Calculated properties

| formula | symmetry | system | experimental value | functional | remark | result |
|---|---|---|---|---|---|---|
| tetragonal VPt8 | I4/mmm, no. 139 | (110) face, thickness t = 5.9 Å | - | DFT-PBEsol | - | work function Φ 5.58 eV |
| PbS2 | - | film with its surfaces parallel to the (010) planes, slab thickness of about 10 Å | - | N12-SX | - | calculated minimum direct energy gap 1.480 eV |
| hexagonal Y2Ni3Cu | P63/mmc, no. 194 | (10-10) face, thickness t = 8.8 Å | - | r²SCAN+rVV10 | - | work function Φ 3.20 eV |
| Sn2Pt3S2Se8 | P3m1 | neutral Sn-on-Se antisite (site 1 of 8), 45-atom cell, from the pure elements | - | HSE06+D3(BJ) | doubtful: it includes the strain energy of another functional's geometry | defect formation enthalpy ΔHf 1.47 eV |
| triclinic Cd4Zn2S3Te3 | P1, no. 1 | neutral missing Cd atom (site 3 of 4), 24-atom supercell, elemental reference states | - | DFT-r2SCAN | - | defect formation enthalpy ΔHf 3.11 eV |
| cubic TiRuCoAl | F-43m, no. 216 | (110) face, thickness t = 6.3 Å | - | SevenNet-0 (machine-learned potential) | - | specific surface energy 1.93 J/m² |
| tetragonal ZrNi2Si2 | I4/mmm, no. 139 | (100) face, thickness t = 9.3 Å | - | DFT-HSE06 | - | N(E) within ~0.2 eV of EF 0.454 states/eV per atom |
| scheelite-type YVO4 | - | vanadium-site Zn, 1-in-4 replacement | undoped YVO4 (I41/amd): band gap 3.7 eV (phosphor host, Eu activated) | B1WC | - | calculated maximum bandgap in the neighbourhood of the Fermi energy 1.887 eV; calculated energy separation between the highest filled and lowest empty states 0.391 eV; cell spin magnetic moment 1.001 μ_B; largest local magnetic moment (spin contribution) 0.652 μ_B |